Computed values

gaseous Si(O)MeCl, name: chloro(methyl)oxosilicon; binary-encounter-Bethe (BEB) theory on G0W0 levels//ωB97X-D3(BJ) (remark: this method missed its lab check); maximum of the total ionization cross section σ_ion(E) for electron collisions 10.7 Å²
gaseous CdH2, name: cadmium dihydride; binary-encounter-Bethe (BEB) theory on G0W0 levels//ωB97X-D3(BJ) (remark: this method missed its lab check); maximum of the total ionization cross section σ_ion(E) for electron collisions 5.55 Å²
gaseous BH(OiPr), name: hydrido(isopropoxo)boron; binary-encounter-Bethe (BEB) theory on G0W0 levels//ωB97X-D3(BJ) (remark: this method missed its lab check); maximum of the total ionization cross section σ_ion(E) for electron collisions 12.5 Å²
gaseous SnH(OMe)3, name: hydridotrimethoxotin; binary-encounter-Bethe (BEB) theory on G0W0 levels//ωB97X-D3(BJ) (remark: this method missed its lab check); maximum of the total ionization cross section σ_ion(E) for electron collisions 18.4 Å²
gaseous GeFBr2, name: dibromofluorogermyl radical; binary-encounter-Bethe (BEB) theory on G0W0 levels//ωB97X-D3(BJ) (remark: this method missed its lab check); maximum of the total ionization cross section σ_ion(E) for electron collisions 12.3 Å²
gaseous TaMeCl2, name: dichloro(methyl)tantalum; binary-encounter-Bethe (BEB) theory on G0W0 levels//ωB97X-D3(BJ) (remark: not checked against measurements; a ground state's spin is unsure); maximum of the total ionization cross section σ_ion(E) for electron collisions 15.7 Å²; incident electron energy at maximum ionization cross section 66 eV
gaseous Hf(NMe2)3(NSi2H6), name: tris(dimethylamido)(disilylamido)hafnium; binary-encounter-Bethe (BEB) theory on G0W0 levels//ωB97X-D3(BJ) (remark: not checked against measurements); maximum of the total ionization cross section σ_ion(E) for electron collisions 42.0 Å²; incident electron energy at maximum ionization cross section 70 eV
gaseous CF2I2, name: difluorodiiodomethane; binary-encounter-Bethe (BEB) theory on G0W0 levels//ωB97X-D3(BJ) (remark: this method missed its lab check); maximum of the total ionization cross section σ_ion(E) for electron collisions 13.8 Å²
gaseous SiH3Et, name: ethylsilane; binary-encounter-Bethe (BEB) theory on G0W0 levels//ωB97X-D3(BJ) (remark: this method missed its lab check); maximum of the total ionization cross section σ_ion(E) for electron collisions 10.6 Å²
gaseous SiF2(NEt2), name: (diethylamido)difluorosilicon; binary-encounter-Bethe (BEB) theory on Hartree-Fock orbitals with an ωB97M-V threshold (remark: this method missed its lab check); maximum of the total ionization cross section σ_ion(E) for electron collisions 16.3 Å²
gaseous ZnCl2(CO), name: carbonyldichlorozinc; binary-encounter-Bethe (BEB) theory on Hartree-Fock orbitals with an ωB97M-V threshold (remark: this method missed its lab check); maximum of the total ionization cross section σ_ion(E) for electron collisions 11.2 Å²
gaseous OsO2Cl2, name: dichlorodioxoosmium; binary-encounter-Bethe (BEB) theory on G0W0 levels//ωB97X-D3(BJ) (remark: not checked against measurements); maximum of the total ionization cross section σ_ion(E) for electron collisions 14.2 Å²; incident electron energy at maximum ionization cross section 80 eV
gaseous Ga(vinyl), name: vinylgallium; binary-encounter-Bethe (BEB) theory on Hartree-Fock orbitals with an ωB97M-V threshold (remark: this method missed its lab check); maximum of the total ionization cross section σ_ion(E) for electron collisions 8.55 Å²
gaseous WCl(NH2), name: amidochlorotungsten; binary-encounter-Bethe (BEB) theory on G0W0 levels//ωB97X-D3(BJ) (remark: not checked against measurements; a ground state's spin is unsure); maximum of the total ionization cross section σ_ion(E) for electron collisions 13.0 Å²; incident electron energy at maximum ionization cross section 66 eV
gaseous Ir(iPr-amd)(CO), name: carbonyl(N,N'-diisopropylacetamidinato)iridium; binary-encounter-Bethe (BEB) theory on G0W0 levels//ωB97X-D3(BJ) (remark: not checked against measurements); maximum of the total ionization cross section σ_ion(E) for electron collisions 39.0 Å²; incident electron energy at maximum ionization cross section 73 eV
gaseous Ga(O2CH)2, name: bis(formato)gallium; binary-encounter-Bethe (BEB) theory on Hartree-Fock orbitals with an ωB97M-V threshold (remark: this method missed its lab check); maximum of the total ionization cross section σ_ion(E) for electron collisions 11.1 Å²
gaseous AlH2(AsH3), name: (arsine)dihydridoaluminium; binary-encounter-Bethe (BEB) theory on G0W0 levels//ωB97X-D3(BJ) (remark: this method missed its lab check); maximum of the total ionization cross section σ_ion(E) for electron collisions 10.4 Å²
gaseous 1-C4H8, name: 1-butene; binary-encounter-Bethe (BEB) theory on G0W0 levels//ωB97X-D3(BJ) (remark: this method missed its lab check); maximum of the total ionization cross section σ_ion(E) for electron collisions 11.2 Å²
gaseous SbCl2(NCO), name: dichloro(isocyanato)antimony; binary-encounter-Bethe (BEB) theory on Hartree-Fock orbitals with an ωB97M-V threshold (remark: this method missed its lab check); maximum of the total ionization cross section σ_ion(E) for electron collisions 13.4 Å²
gaseous In(acac)3, name: tris(acetylacetonato)indium; binary-encounter-Bethe (BEB) theory on G0W0 levels//ωB97X-D3(BJ) (remark: this method missed its lab check); maximum of the total ionization cross section σ_ion(E) for electron collisions 52.8 Å²
gaseous Mg(iPr-amd), name: (N,N'-diisopropylacetamidinato)magnesium; binary-encounter-Bethe (BEB) theory on G0W0 levels//ωB97X-D3(BJ) (remark: this method missed its lab check); maximum of the total ionization cross section σ_ion(E) for electron collisions 30.7 Å²
gaseous AlCl3(py), name: trichloro(pyridine)aluminium; binary-encounter-Bethe (BEB) theory on G0W0 levels//ωB97X-D3(BJ) (remark: this method missed its lab check); maximum of the total ionization cross section σ_ion(E) for electron collisions 25.5 Å²
gaseous ZrCl4(OMe2), name: tetrachloro(dimethyl ether)zirconium; binary-encounter-Bethe (BEB) theory on G0W0 levels//ωB97X-D3(BJ) (remark: not checked against measurements); maximum of the total ionization cross section σ_ion(E) for electron collisions 25.5 Å²; incident electron energy at maximum ionization cross section 72 eV
gaseous Te(OMe)2, name: dimethoxotellurium; binary-encounter-Bethe (BEB) theory on Hartree-Fock orbitals with an ωB97M-V threshold (remark: this method missed its lab check); maximum of the total ionization cross section σ_ion(E) for electron collisions 13.0 Å²